Computed values

## LaCoH5 (#71), at 8 GPa
PBEsol results
electronic DOS in a window of about ±0.2 eV centered on the Fermi energy: 0.110 states/eV per atom